crystal; symmetry; system; functional; density of states within about 0.2 eV of the Fermi level [states/eV per atom]
Y₂MnPt₃Si₄; P4̄m2; -; SG4; 0.497
RhZn₂Ga; P2₁/m; (001) in-plane biaxial strain of +1%; HLE17; 0.360